Simulation summary

GGA-PBEsol gives CaF2 in Fm-3m (at 4 GPa) a m_h* (harmonic average over directions) of 1.864 m₀.
vdW-DF-cx predicts that hafnium nickel silicide (HfNiSi) in F-43m has a m_h* (harmonic average over directions) of 0.724 m₀, a Voigt–Reuss–Hill shear modulus of 92.40 GPa, an aggregate Young's modulus Y (VRH) of 233.7 GPa, a C11 of 288.0 GPa and a C12 of 104.1 GPa.
DFT-LDA gives KLaTe2 in R-3m a m_h* (harmonic average over directions) of 0.445 m₀.
DFT-LDA gives rosiaite-type SrSb2O6 a m_h* (harmonic average over directions) of 3.569 m₀.